r2SCAN+rVV10 predicts that Pt2Te3S (C2/m) has an enthalpy of formation of -0.36 eV per atom. DFT-r2SCAN predicts that tetragonal LuFe4Ge2 (P4_2/mnm) has an enthalpy of formation of -0.25 eV per atom. DFT-r2SCAN predicts that hexagonal Sc3CuZn3Si2 (P-62m) has an enthalpy of formation of -0.62 eV per atom. r2SCAN+rVV10 predicts that InSnSb (P63mc) has an enthalpy of formation of -0.01 eV per atom. r2SCAN+rVV10 gives monoclinic CdPdH2F8 (C2/m) an enthalpy of formation of -1.77 eV per atom. DFT-r2SCAN gives orthorhombic Li3InAs2 (Ibam) an enthalpy of formation of -0.62 eV per atom. r2SCAN+U gives monoclinic Sr3Fe2WO9 (C2/m) an enthalpy of formation of -2.61 eV per atom. DFT-r2SCAN predicts that monoclinic CaBeNbN3 (P2_1/m) has an enthalpy of formation of -1.26 eV per atom. r2SCAN+rVV10 predicts that tetragonal KNa2MnS4 (I-42m) has an enthalpy of formation of -0.99 eV per atom. DFT-r2SCAN predicts that hexagonal Zr3Pd2PtGa3 (P-6) has an enthalpy of formation of -0.90 eV per atom. DFT-r2SCAN gives hexagonal ScCo5 (P6/mmm) an enthalpy of formation of -0.09 eV per atom. r2SCAN+rVV10 gives monoclinic La4SnAs2S (P2/m) an enthalpy of formation of -1.73 eV per atom.